Computed values

compound; symmetry; system; method; result
monoclinic AsS2; P21; cobalt at the sulfur position (Co(S)) (site 3 of 8), site fraction 1/16; rVV10; substitution energy 1.55 eV
tetragonal Cu4Sr4SOSe2F4; I4mm; -; r2SCAN+D4; electron effective mass 0.36 m_e
fcc Ir; Fm-3m; Na substituting for Ir, 1 in 27; HSE03; density of states within about 0.4 eV of the Fermi level 0.755 states/eV per atom
tetragonal Cu3IrMg4; P4/mmm; -; r2SCAN; "lattice constant a 4.410 Å; lattice constant c 6.166 Å"